Calculations on orthorhombic Ti5AlMo3Ni3 (space group Cmm2, orthorhombic) with r²SCAN yield an average bond length from Al to its 14 closest atoms of 2.824 Å.